Simulation summary

compound  symmetry  case  functional  ground-state partial charge on arsenic from Bader analysis [e]  shift in the QTAIM atomic charge of As from its value in the defect-free crystal [e]
zinc-blende GaAs  F-43m  Na on Ga's site, charge -2, atom: As with 3 Ga at 2.39 Å and 1 Na at 2.60 Å, 2.6 Å from the defect  r2SCAN meta-GGA  -0.79  -0.12